Simulation summary

reaction Rh(acac)(cod)* + O* → Rh(acac)* + cyclo[CH(O)CH2CH2CHCHCH2CH2CH]* on Rh(211), acac: acetylacetonate, cod: 1,5-cyclooctadiene
functional: RPBE//rev-vdW-DF2
remark: this method puts whole depositions too far uphill
reaction energy at infinite separation of the adsorbed species: 0.00 eV

gaseous AlH2(iPr), name: dihydrido(isopropyl)aluminium
functional: binary-encounter-Bethe (BEB) theory on Hartree-Fock orbitals with an ωB97M-V threshold
remark: this method missed its lab check
maximum total EI cross section: 12.3 Å²

short-circuited metal-insulator-metal stack (metal: Pt(111), insulator: wurtzite AlN(0001)), 8 cation planes thick, fcc Pt strained to fit the film, abrupt single-domain model, with 1/3 N added for each outermost cation at its top interface, polarized away from the top interface
functional: PBEsol on r2SCAN+rVV10 geometries
remark: the same calculation in HSE06 missed its lab check; an electrode reconstructed
n-type Schottky barrier with polarisation pointing away from the interface: 2.14 eV
electron barrier Φ_e at the interface with positive bound polarization charge: 3.00 eV
Φ_p (P pointing away from the interface): 2.11 eV
hole injection barrier at the electrode to which the polarization points: 1.25 eV

ScSi deposited by thermal ALD on Sc/Si-terminated ScSi(010) (axes c < a < b), ScI₃ then SiHCl₃ then H₂, doses: 10 Pa for 2 s then 100 Pa for 10 s then 100 Pa for 10 s, with 5 s purges
functional: a mean-field microkinetic model on RPBE//rev-vdW-DF2 (worse than guessing on published processes)
remark: this model missed its lab check; the model has no silicide that is richer in Si; some by-products' volatility is assumed; no growth of ScSi; that may be false, as this functional puts deposition too far uphill
net per-cycle Sc growth at 100 °C: 0.00 atoms/nm²
net per-cycle Sc growth at 200 °C: 0.00 atoms/nm²
net per-cycle Sc growth at 300 °C: 0.010 atoms/nm²

SiO₂(101) (α-cristobalite, 4.9 single silanols/nm²), reaction Si-O-H* + GaMe3 → Si-O-GaMe2* + CH4 (next cycle's ligand exchange; following O-H* + SiCl4 → O-SiCl3* + HCl and then O-SiCl3* + H2O → O-SiCl2(OH)* + HCl and then O-SiCl2(OH)* + H2O → O-SiCl(OH)2* + HCl and then O-SiCl(OH)2* + H2O → O-Si(OH)3* + HCl; the grafted Si is bonded to one O of the surface), 1.63 nm² supercell
functional: transition-state theory on HSE06-D3(BJ)//r2SCAN+rVV10 with a CCSD(T) cluster correction
remark: r2SCAN+rVV10 missed its lab check on barriers
common logarithm of the rate coefficient in s⁻¹ for reaction from the adsorbed state at T = 300 °C: 5.4
common logarithm of the rate coefficient in s⁻¹ for reaction from the adsorbed state at T = 400 °C: 6.5

ceria (CeO2) in Fm-3m, Sc on Ce's site, charge -1, atom: O with 1 Sc at 2.33 Å and 3 Ce at 2.33 Å, 2.3 Å from the defect
functional: HSE06 ΔSCF on r2SCAN geometries
remark: such values missed their lab check
O 1s XPS chemical shift relative to the defect-free host: -0.34 eV

Ru2Al3 in I4/mmm, Re on Ru's site
functional: RPBE on r2SCAN geometries
remark: not checked against measurements
Re impurity formation energy, referenced to bulk Re and bulk Ru: 1.79 eV

Re in P63/mmc, free-standing 1.25 nm diameter [0001] nanowire, 37 atoms per repeat
functional: r²SCAN
remark: this method missed its lab check on elements' work functions
workfunction ϕ: 4.57 eV

Ga-O bond breaking by H₂O₂(aq), without O-O scission, in Ga₂O₃ modeled as a GaF₂(H₂O)-OGa(OH)₂(H₂O) cluster, explicit solvation by 3 further H2O, 1 mol dm⁻³ etchant, mechanism in which the metal first coordinates the new ligand
functional: ωB97M-V/SMD//B3LYP-D4
remark: this method missed its lab check; the change with temperature is unreliable; the metal has fewer neighbors than in many solids, so may react far more easily than its film; the metal may hold too few waters; ωB97M-V's barriers on metals are below measured ones; forms with a further bridge, which can be much lower, were left out
ΔG‡ at 80 °C (maximum rise in G from the reactants or any prior minimum): 45.2 kJ/mol
log10 of the per-bond transition state theory rate in s⁻¹ at 80 °C in 1 M etchant: 6.2

amorphous 1:1:2 indium-gallium-zinc oxide, O atom (bonded to 2 In, 1 Ga and 1 Zn; 3.57 Å from the defect) at interstitial H (charge -1; as H on metal; nearest metals Ga at 1.7 Å, Zn at 2.2 Å, In at 2.2 Å, Zn at 2.8 Å and In at 3.1 Å)
functional: HSE06 on r2SCAN geometries
remark: such values missed their lab check; a learned potential made the glass; usually not the lowest form at this charge
¹⁷O C_Q: 3.60 MHz

o-HfO₂ in Pca2₁, no. 29, Ti–Zr defect pair (Ti(Hf)–Zr(Hf)), charge -2, spin 1, about C1 symmetry, nucleus: Hf with 7 O at 2.06 to 2.28 Å, 3.51 Å from the atom with the most spin
functional: HSE
remark: the electron may be partly the host's own
Voronoi spin population of the atom: 0.003 electrons
atomic d spin population ρ_d (PAW sphere): 0.002 electrons

Ge•(Si₂Ge) dangling bond near the relaxed Si₀.₅Ge₀.₅(001)/SiO₂ boundary, 0.5 Å into the Si0.5Ge0.5 from interface 2, total charge 0, reaction: Ge-H + HF → Ge-F + H2
functional: HSE
remark: one path at one site in one model; the products have a lower arrangement; not checked against measurements
energy of the reaction end point, taking the isolated charge-neutral passivated site plus HF(g) as zero: 0.66 eV

cyclo[CH(SiI₃)CHCHCHCH] adsorbed on a Si/Ti-terminated C54-TiSi₂(131) slab (axes a < b < c)
functional: detailed balance with unit sticking on r2SCAN+rVV10//rev-vdW-DF2
remark: the same calculation in rev-vdW-DF2 missed its lab check on binding energies; some starts fell apart, so it may be short-lived
common logarithm of the desorption rate coefficient k_des in s⁻¹ at 200 °C: -4.8
common logarithm of the desorption rate coefficient k_des in s⁻¹ at 300 °C: -0.6
common logarithm of the desorption rate coefficient k_des in s⁻¹ at 400 °C: 2.3

Cl dopant at the O site of amorphous In-Ga-O with cation ratio In:Ga = 1:1, first shell of the O site before the defect is introduced: Ga at 1.83 Å, In at 2.09 and 2.10 Å
functional: DD-PBE0
remark: a learned potential made the glass; not checked against measurements; one site in one model; includes a lasting rearrangement of the glass
O vacancy filling energy relative to ½Cl₂ (q = 0 empty, q = +1 filled, E_F at the CBM, negative if exothermic): -2.16 eV
O vacancy filling energy relative to ½Cl₂ (q = +2 empty, q = +1 filled, E_F at the CBM, negative if exothermic): -2.32 eV

Zn-doped antipolar orthorhombic Pbca Hf₀.₅Zr₀.₅O₂ with 3.12% Zn on the cation sites and 1.56% charge-compensating O vacancies on the O sites, -2% biaxial strain relative to the polar phase's (111) plane, lowest-energy orientation for this phase, one Zr₁₆Hf₁₅ZnO₆₃ SQS cell
functional: DFT-LDA
remark: not checked against measurements
energy relative to the polar o-phase (Pca2_1) film: -18.8 meV per formula unit

single Mo adatom on Au(111) with both in-plane lattice constants reduced by 3%
functional: r2SCAN+rVV10
remark: the adatom is metastable, as it's lower once it enters or rearranges the surface
nearest-neighbour distance to Au at the preferred adsorption site: 2.74 Å
adatom height at the lowest-energy site, relative to the outermost atom of the clean surface: 2.13 Å
net Bader charge at the lowest-energy adsorption site: 0.70 e
Hirshfeld spin moment (absolute value) of the adsorbed atom at its global-minimum adsorption site: 4.22 Bohr magnetons